DFT results

Crystal & Case & Theory & Remark & Thermodynamic transition level ε(-2/-3) relative to the 4H-SiC valence band maximum [eV] & ε(-2/-3) relative to the conduction band minimum of 4H-SiC, measured downward [eV] & Defect level (-2/-3) above E$_{V}$ of a-SiO$_{2}$ [eV] & E$_{c}$ − E(-2/-3), amorphous SiO$_{2}$ [eV] \\
\hline
a Si vacancy near the interface of SiO2 on 4H-SiC(1-100) & 1.1 Å into the 4H-SiC from interface 2, at a site bonded to 3 C + 1 O & HSE06 hybrid DFT & one site in one model; includes a wider rearrangement of the stack; its rebonding leaves an atom further out short of a bond; not converged with the cell's size; a broken-symmetry spin state; this method missed its lab check & 2.85 & 0.29 & 5.34 & 2.13 \\